Simulation summary

Q: What does rev-vdW-DF2 give for Ru(PhEt)(chd) adsorbed on Ru(0001) precovered with 7.5 NH per nm² (1.59 nm² cell, PhEt: ethylbenzene, chd: 1,3-cyclohexadiene) (remark: this method missed its lab check on clean surfaces; it binds differently on the clean surface)?
A: The ΔΔE_ads vs. clean surface (positive = weaker binding) is 0.96 eV.